Calculated properties

Within LAK on r2SCAN geometries, an In atom (bonded to 5 O; 3.73 Å from the defect) at interstitial H (charge +1; as a hydroxyl; nearest metals Zn at 2.4 Å, Zn at 2.5 Å, In at 2.6 Å, Zn at 2.6 Å and Zn at 3.0 Å) in amorphous In-Zn mixed oxide with a molar In-to-Zn ratio of 2:1 (remark: such values missed their lab check, which had only other elements; a learned potential made the glass) is found to have a ¹¹⁵In nuclear quadrupole coupling constant (C_Q) of 290 MHz.